Computed values

With PBEsol on HSE06 geometries, we obtain for the (C_B + V_B) complex in zincblende BN (charge -1, spin 1/2, about Cs symmetry, nucleus: N with 4 B at 1.56 to 1.59 Å, 2.43 Å from the atom with the most spin) a ¹⁴N Fermi contact hyperfine constant of 5.57 MHz, a ¹⁴N dipolar HFCC A_dip (A∥ = A_iso + 2A_dip) of 1.94 MHz, a ¹⁴N quadrupole coupling constant e²qQ/h of 0.07 MHz and a site spin magnetisation (Voronoi-cell integration) of 0.031 electrons.
Calculations on the reaction O-AlMe2* + H2O → O-AlMe(OH)* + CH4 (co-reactant's ligand exchange; following O-H* + AlMe3 → O-AlMe2* + CH4; the grafted Al is bonded to one O and one OH of the surface) on amorphous HfO2 with an areal OH density of 6.7 groups/nm² (1.19 nm² surface cell) with ωB97M-V//r2SCAN+rVV10 (remark: r2SCAN+rVV10 missed its lab check on barriers; a higher saddle may lie on the way; one patch of a glass that a learned potential made; other bonds change too; the barrier may be largely the molecule's release from another site) yield a reverse activation energy, taken as the largest rise from a minimum to a saddle point of 1.31 eV.
With r2SCAN, we obtain for a Zn atom (bonded to 4 O; 3.68 Å from the defect) at an O vacancy (charge 0; the missing O was bonded to 2 In, 1 Ga and 1 Zn; nearest metals In at 1.7 Å, Zn at 1.9 Å, Ga at 2.1 Å, In at 2.7 Å and Zn at 3.7 Å) in a-InGaZnO (In:Ga:Zn = 2:1:3) (remark: such values missed their lab check; a learned potential made the glass) a ⁶⁷Zn quadrupole coupling constant (C_Q) of 24.1 MHz and an EFG asymmetry parameter η of 0.13.
With r2SCAN molecular dynamics, we obtain for the recoil ejection of AlF from the surface of α-Al2O3(0001) after fluorination, with 15.3 bridging F per nm² (7.416 eV recoil along the outward surface normal applied to AlF as a unit, bridging ligands included, 3 Al-O, 2 Al-F and 1 F-Al surface bonds, Al 0.84 Å beneath the topmost atom, 1.37 nm² supercell, T = 0 K, single MD trajectory, fragment taken as the kicked atoms with any ligands carried along, less any that detached) (remark: may be off, as the trajectory didn't conserve energy well) a kinetic energy of the departing fragment along the surface normal at t = 154.67 fs of 0.21 eV.